First-principles data

Task: estimate the HSE06 result for the (1 1 0) surface plane of Al2 Co3 Si1 [P4/mmm] (thickness t = 5.9 Å) (remark: doubtful: it includes the strain energy of another functional's geometry).
Answer: surface energy σ 1.86 J/m²

Task: estimate the PBEsol result for a neutral Sn vacancy (9-fold site) in SrPdSn3 [I4mm] (25-atom cell, from the pure elements).
Answer: defect formation enthalpy ΔHf 1.39 eV

Task: estimate the HSE06 result for a neutral vanadium antisite on the Cr site in Cr1 V5 [Cmmm] (24-atom simulation cell).
Answer: density of states N(E) averaged over approximately EF ± 0.4 eV 1.036 states/eV per atom

Q: What does HSE06 give for Ca2 Pt3 Zn1 [R-3m]?
A: The density of states N(E) averaged over approximately EF ± 0.4 eV is 0.277 states/eV per atom.

Task: estimate the HSE06 result for a neutral interstitial O atom in Cd1 Se7 Zn6 [R3m] (42-atom simulation cell).
Answer: calculated maximum gap around the Fermi energy 1.937 eV and calculated energy of the lowest unoccupied state relative to the highest occupied state 1.937 eV

Q: What does PBEsol give for Pd substituting for Ge in A15 Mo3Ge [Pm-3n] (1 in 8)?
A: The density of states N(E) averaged over approximately EF ± 0.4 eV is 0.500 states/eV per atom.

Q: What does MEAM (force field) give for the (1 0 0) surface plane of Mn1 Ni5 [Cmmm] (thickness t = 5.2 Å)?
A: The surface energy σ is 1.91 J/m².

Q: What does r2SCAN give for Cd at the In position in In2 La1 Pd3 [P63/mmc] (25% Cd doping)?
A: The cell length a is 4.636 Å, the c-axis length is 13.22 Å, the ⟨d⟩ from the doped site to its 7 NNs is 2.812 Å and the per-atom volume change ΔV/V0 is -0.393 %.

Task: estimate the HSE06 result for a (100)-oriented film of O1 Pd1 Sc3 (film thickness ~9 Å, plane indexed on the ordered lattice, In replacing the outermost Sc atoms).
Answer: WF 3.91 eV

Q: What does TPSS give for Al3 Pd3 Pt1 Si1 [R3]?
A: The density of states N(E) averaged over approximately EF ± 0.4 eV is 0.258 states/eV per atom.

Task: estimate the HSE06 result for Hf at the Zr position (next to 6 Te) in a sheet of Se1 Te3 Zr2 (1 out of 12).
Answer: calculated energy of the lowest unoccupied state relative to the highest occupied state 0.152 eV

Task: estimate the r2SCAN result for Sr at the La position in Al3 La1 Ni2 [P6/mmm] (1 out of 9).
Answer: energy of substitution 1.27 eV

Task: estimate the r2SCAN result for the (1 0 0) surface plane of Ru1 V7 [I4/mmm] (thickness t = 4.2 Å).
Answer: density of states N(E) averaged over approximately EF ± 0.2 eV 1.663 states/eV per atom

Task: estimate the r2SCAN result for Hf3TiPt6Ni6 [Fmm2].
Answer: energy relative to the composition-weighted average of Ti2Pt3Ni3 and Hf2Pt3Ni3 in their Pmmm forms 5.499 meV atom⁻¹

Q: What does r2SCAN+D3(BJ) give for C substituting for P in Zr5P2S4 [R-3m] (1 in 6)?
A: The density of states N(E) averaged over approximately EF ± 0.4 eV is 0.351 states/eV per atom.

Q: What does HSE06 give for Ag1 Sc1 Y2 [P4/mmm] (remark: doubtful: it includes the strain energy of another functional's geometry)?
A: The E_form is -0.10 eV per atom.

Task: estimate the DD-r2SCANH result for a neutral interstitial H atom in At1 O1 Tl3 [P63/mmc] (30-atom simulation cell).
Answer: calculated maximum gap around the Fermi energy 1.510 eV, calculated energy of the lowest unoccupied state relative to the highest occupied state 1.510 eV and total spin moment per cell 1 μB

Q: What does r2SCAN give for NaSr3Sb2H [Immm]?
A: The calculated minimum direct band gap is 1.357 eV.

Q: What does LDA give for the (001) surface of Tl2CO3 [C2/m] (6.4 Å film)?
A: The electron affinity χ is 2.74 eV.

Q: What does HSE06 give for the (0 1 0) surface plane of Ba2 Ca1 In2 Sb4 [C2/m] (thickness t = 7.7 Å)?
A: The WF is 3.59 eV.

Q: What does OFR2 give for Ag1 Hf1 Ta1 [P4/nmm]?
A: The calculated bandgap energy is 0.00 eV.

Q: What does PBEsol give for Al4 Ir2 Mn1 [R-3m]?
A: The second-order elastic constant C13 is 91.57 GPa, the second-order elastic constant C33 is 289.7 GPa, the second-order elastic constant C44 is 68.73 GPa, the maximum local spin moment is 3.078 μB, the isotropic Poisson ratio (VRH) is 0.295 and the longitudinal sound velocity vl (polycrystalline) is 5.612 km/s.

Task: estimate the MEAM (force field) result for Fe1 Mn4 Ni5 [P2/m].
Answer: Hill shear modulus 59.12 GPa, Hill-averaged Young's modulus 158.0 GPa, highest Γ-point phonon frequency of the simulation cell 278.2 cm-1, isotropic Poisson ratio (VRH) 0.337, longitudinal sound velocity vl (polycrystalline) 5.444 km/s and polycrystalline shear wave velocity 2.702 km/s

Q: What does LDA give for Co1 Cr2 Te4 [C2/m] (remark: doubtful: it includes the strain energy of another functional's geometry)?
A: The E_form is 0.07 eV per atom.

Q: What does PBEsol give for Re substituting for Si in CsCl-type RuSi [Pm-3m] (1 in 16)?
A: The density of states N(E) averaged over approximately EF ± 0.4 eV is 0.281 states/eV per atom, the spin polarization near EF is 14.20 %, the total spin moment per cell is 2.141 μB and the maximum local spin moment is 1.340 μB.

Q: What does HSE06 give for Cu2 Se1 Si1 Te2 [Cmc21]?
A: The photon energy at which the absorption coefficient reaches 10 μm⁻¹ is 1.632 eV, the power reflection coefficient at 589 nm is 31.75 %, the n at 589 nm is 3.315, the k at 589 nm is 0.900, the n at 193 nm is 2.238 and the k at 193 nm is 1.819.

Q: What does r2SCAN give for Cu1 Pt2 [R-3m]?
A: The calculated bandgap energy is 0.00 eV.

Task: estimate the TM result for Ru at the Ti position in C1 Ti2 [I41/amd] (1 out of 16) (remark: doubtful: it includes the strain energy of another functional's geometry).
Answer: energy of substitution 1.43 eV

Task: estimate the MS1 result for the (0 1 0) surface plane of Cd3 Hg2 S2 Te3 [Cm] (thickness t = 6.6 Å).
Answer: ionization potential (IP) 5.43 eV

Task: estimate the r2SCAN result for Ge at the Al position in Al1 As3 B2 [I-4m2] (1 out of 9).
Answer: energy of substitution 1.87 eV

Task: estimate the rev-vdW-DF2 result for Nb1 Te4 W1 [Cm].
Answer: atomic volume 25.8 A^3/atom

Q: What does AM05 give for Au at the Ru position in Al5 Ru1 Ti1 [P4/mmm] (1 out of 4)?
A: The density of states N(E) averaged over approximately EF ± 0.4 eV is 0.445 states/eV per atom.